When FeInB2O6 in R-3, #148 (-2% uniaxial strain parallel to [11-20]) is calculated with DFT-HSE06 (remark: not the ground state), the largest local spin magnetic moment μ_spin is 4.235 Bohr magnetons, the strain energy E_s is 3.431 meV per atom and the stress along the uniaxial loading direction (positive for tension) is -5.628 GPa.

When Mo3Nb5 in P4/mmm, #123 (-1% equibiaxial strain in (100)) is calculated with HISS, the DOS near E_F (about ±0.2 eV) is 0.717 states/eV per atom, the strain energy E_s is 4.414 meV per atom and the average in-plane stress (tensile positive) is -3.960 GPa.

When ordered Mg0.5Zn0.5O in R3m, #160 (under an applied pressure of 4 GPa) is calculated with DFT-PBEsol, the volume per atom is 11.5 Å3/atom.

When Pt in Fm-3m (+3% uniaxial strain along [001], other dimensions held) is calculated with DFT-PBEsol, the ρλ perpendicular to the c-axis is 3.517 10⁻¹⁶ Ω m², the c-axis resistivity–mean free path product is 3.603 10⁻¹⁶ Ω m², the strain energy E_s is 14.75 meV per atom and the stress along the uniaxial loading direction (positive for tension) is 9.970 GPa.

When ZnCdI4 in P2221 is calculated with DFT-r2SCAN, the ΔE_f is -0.87 eV per atom.

We ran DFT (LDA) on Ga4N3As in P3m1, #156 and found that its DOS near E_F (about ±0.2 eV) is 0.115 states/eV per atom.

We ran DFT-HSE06 on ordered Hf0.2Zr0.8Se2 in P-3m1, #164 (+3% uniaxial strain parallel to [11-20]) and found that its calculated direct gap E_g,dir is 1.557 eV.

When Al2Ga3N4Sb in Cm, #8 is calculated with DFT-r2SCAN, the DOS near E_F (about ±0.2 eV) is 0.131 states/eV per atom.